First-principles data

Formula & Symmetry & Case & measured & Functional & Remark & Result \\
\hline
rhombohedral SrBiMnFeO$_6$ & No. 146 & - & - & r2SCAN+U & - & lowest optical vibration at Γ 90 cm⁻¹ \\
monoclinic VOF$_2$ & No. 9 & - & VOF2 (phase not stated): density = 3.396 g/cm³ (293 K, pycnometry) & r2SCAN+U & - & density 3.55 g/cm³; energy above competing phases -14 meV/atom \\
rhombohedral ordered HgSe$_{0.25}$S$_{0.75}$ & No. 160 & temperature: 300, mass of: Hg, mass: 112.4 & - & Boltzmann equation in the hybrid HSE06, with Hg's mass set to 112.4 & without scattering by electrons; metallic, and in good metals electrons carry most of the heat; the lattice part leaves out scattering by electrons, so may be too high & mean lattice thermal conductivity at 300 K by the Boltzmann equation in HSE06, with one element's mass changed 1.54 W/(m K); lattice thermal conductivity in its best direction at 300 K by the Boltzmann equation in HSE06, with one element's mass changed 1.66 W/(m K); lattice thermal conductivity in its worst direction at 300 K by the Boltzmann equation in HSE06, with one element's mass changed 1.49 W/(m K); ratio of the best direction's lattice thermal conductivity to the worst's at 300 K by the Boltzmann equation in HSE06, with one element's mass changed 1.11; mean lattice thermal conductivity with one isotope of each element at 300 K by the Boltzmann equation in HSE06, with one element's mass changed 1.55 W/(m K); lattice thermal conductivity along a at 300 K by the Boltzmann equation in HSE06, with one element's mass changed 1.49 W/(m K) \\
GaBi2Te & P4/mmm & - & - & r2SCAN+rVV10 & - & energy of formation 0.0 eV per atom \\
rhombohedral InSbTe$_3$ & No. 160 & - & - & rev-vdW-DF2 & - & net moment 0.0 μB per atom \\
defect chalcopyrite CdGa2Te4 & I-4 & start: r²SCAN & - & GW (G0W0 from r2SCAN) & - & calculated band gap 2.3 eV \\
cubic ordered Cd$_{0.75}$Zn$_{0.25}$S & No. 215 & - & - & r2SCAN & - & electronic permittivity by r2SCAN 5.51 \\
cubic InNb$_3$N$_4$ & No. 221 & wavelength: 633, thickness: 10 & - & PBEsol & - & least plasma energy over polarisations 7.34 eV; ratio of the second-greatest to the greatest of the three principal plasma energies 1; reflectance at 633 nm 88 %; plasmonic quality −ε1/ε2 at 633 nm 3.91; lightness L* 89; redness a* 0.00 \\
(01$\bar{1}$2) rhombohedral Sr$_5$ZrTi$_4$O$_{15}$ surface & No. 166 & - & - & r2SCAN+rVV10 & - & surface energy 1.4 J/m² \\
rhombohedral LiGe$_3$SbTe$_5$ & No. 160 & - & - & strained cells' stresses (r2SCAN+rVV10) & - & longitudinal modulus, as AMSET was given it 66 GPa \\
Ca2V2O7 & P-1 & (102) surface & - & r2SCAN+rVV10 & - & surface energy 0.8 J/m² \\
tetragonal MgGa$_2$SnN$_4$ & No. 121 & - & - & r2SCAN & - & density 5.58 g/cm³; energy above competing phases 43 meV/atom; cohesive energy 4.24 eV/atom \\
MgZnS2 & Pna21 & carriers: electrons & - & PBEsol, with HSE06's band energies & - & electron mobility from full matrix elements, along the best axis 280 cm²/(V s); weighted electron mobility, the mobility times the density-of-states mass to the power 3/2 32 cm²/(V s); momentum relaxation time of electrons 39 fs; size of the Seebeck coefficient with 10¹⁸ electrons per cm³, by that model 270 μV/K; acoustic phonons' share of the electrons' resistance, to the nearest 5% 5 %; electrons' density-of-states mass on HSE06's bands 0.24 mₑ \\
PrGaTe2 & Cmcm & (131) surface & - & r2SCAN+rVV10 & - & surface energy 0.7 J/m² \\
orthorhombic Cu$_2$CdSiTe$_2$Se$_2$ & No. 42 & temperature: 600, carriers: electrons, doping: 19 & - & AMSET, without screening, in r2SCAN with spin-orbit coupling & - & mobility of electrons at 600 K by AMSET 196 cm²/(V s); Seebeck coefficient with 10¹⁹ electrons per cm³ at 600 K by AMSET -220 μV/K; peak power factor with electrons at 600 K by AMSET 11.8 μW/(cm K²) \\
orthorhombic CaV$_4$O$_{10}$ & No. 25 & - & - & Boltzmann equation in the hybrid HSE06 & without scattering by spins & ratio of the best direction's lattice thermal conductivity to the worst's at 300 K by the Boltzmann equation in HSE06 4.08; lattice thermal conductivity in its worst direction at 300 K by the Boltzmann equation in HSE06 1.53 W/(m K); mean lattice thermal conductivity in HSE06 at 300 K 3.89 W/(m K) \\